Simulation summary

[DFT-PBEsol] Ruddlesden–Popper Sr3V2O7 [I4/mmm]: electronic DOS in a window of about ±0.4 eV centered on the Fermi energy = 0.315 states/eV per atom
[DFT-PBEsol] La3BiO [R-3m], Ge replacing Bi (Ge_Bi), 1 of 7 replaced: electronic DOS in a window of about ±0.4 eV centered on the Fermi energy = 1.006 states/eV per atom
[DFT-r2SCAN] Nb2PtSi2 [P4/mbm]: electronic DOS in a window of about ±0.4 eV centered on the Fermi energy = 0.526 states/eV per atom
[r2SCAN-L] majindeite (Mg2Mo3O8), Ge replacing O (Ge_O) (next to 2 Mg and 2 Mo), 1 of 16 replaced (remark: doubtful: the cell's symmetry or starting geometry may have kept it from a lower structure): electronic DOS in a window of about ±0.4 eV centered on the Fermi energy = 0.259 states/eV per atom
[HSE12s] Fe4Co7Pt3 [P4mm]: electronic DOS in a window of about ±0.4 eV centered on the Fermi energy = 0.262 states/eV per atom, DOS spin polarization near EF = -19.98 %, largest on-site spin moment = 3.559 μ_B
[DFT-HSE06] Hf2ZrTi5N8 [R3m], W replacing Ti (W_Ti) (site 5 of 5), 6.67% W doping: electronic DOS in a window of about ±0.4 eV centered on the Fermi energy = 0.299 states/eV per atom
[DFT-PBEsol] Cs3As [P63cm], neutral As vacancy (V_As), calculated in a cell of 24 atoms: electronic DOS in a window of about ±0.4 eV centered on the Fermi energy = 0.410 states/eV per atom
[DFT-PBEsol] LaYAl2 [Fm-3m], Zn replacing Al (Zn_Al), 1 of 16 replaced: electronic DOS in a window of about ±0.4 eV centered on the Fermi energy = 0.509 states/eV per atom
[DFT-HSE06] Rh3Pt5 [I4/mmm]: electronic DOS in a window of about ±0.4 eV centered on the Fermi energy = 1.190 states/eV per atom
[r2SCAN+D4] γ-Cu9Al4, neutral Al vacancy (V_Al) (11-fold site), calculated in a cell of 52 atoms: electronic DOS in a window of about ±0.4 eV centered on the Fermi energy = 0.226 states/eV per atom
[N12] cubic CuRh2O4, S replacing O (S_O), 1 of 16 replaced (remark: doubtful: the cells may differ in a second way, such as a distortion that only some of them made, so their differences needn't come from the stated change): electronic DOS in a window of about ±0.4 eV centered on the Fermi energy = 0.871 states/eV per atom, DOS spin polarization near EF = -13.33 %
[DFT-PBEsol] Ti6PdSn [Pm-3]: electronic DOS in a window of about ±0.4 eV centered on the Fermi energy = 1.208 states/eV per atom
[HSE06+D3(BJ)] WMoS2Te2 [P21/m]: electronic DOS in a window of about ±0.4 eV centered on the Fermi energy = 0.204 states/eV per atom
[rVV10] In2Bi2Te5 [P-3m1] (remark: doubtful): electronic DOS in a window of about ±0.4 eV centered on the Fermi energy = 0.410 states/eV per atom
[DFT-HSE06] Hf6NO [R-3], neutral Hf vacancy, 32-atom cell: electronic DOS in a window of about ±0.4 eV centered on the Fermi energy = 0.410 states/eV per atom
[DFT-r2SCAN] MgLaSn [P-62m]: electronic DOS in a window of about ±0.4 eV centered on the Fermi energy = 0.731 states/eV per atom
[DFT-r2SCAN] HfZr6In [P4/mmm]: electronic DOS in a window of about ±0.4 eV centered on the Fermi energy = 1.137 states/eV per atom
[DFT-r2SCAN] Fe5CoNi4 [P4/mmm]: electronic DOS in a window of about ±0.4 eV centered on the Fermi energy = 0.677 states/eV per atom, DOS spin polarization near EF = -61.59 %, largest on-site spin moment = 2.957 μ_B
[DFT-PBEsol] Zr3Pd2Al [P4/mmm]: electronic DOS in a window of about ±0.4 eV centered on the Fermi energy = 0.871 states/eV per atom
[r2SCAN+SOC] Pt2Ag3 [P2/m]: electronic DOS in a window of about ±0.4 eV centered on the Fermi energy = 0.478 states/eV per atom
[DFT-r2SCAN] ScAl2B6 [P6/mmm]: electronic DOS in a window of about ±0.4 eV centered on the Fermi energy = 0.151 states/eV per atom
[DFT-PBEsol] ZnInSn [F-43m], Li replacing Zn (Li_Zn), 1 of 8 replaced: electronic DOS in a window of about ±0.4 eV centered on the Fermi energy = 0.406 states/eV per atom
[r2SCAN+D3(BJ)] Ca4ZnAl [P4/mmm], neutral Al-on-Ca antisite (4-fold site), 24-atom cell: electronic DOS in a window of about ±0.4 eV centered on the Fermi energy = 0.633 states/eV per atom
[DFT-HSE06] YAl4Sn [F-43m], neutral Sn vacancy (V_Sn), calculated in a cell of 48 atoms: electronic DOS in a window of about ±0.4 eV centered on the Fermi energy = 0.505 states/eV per atom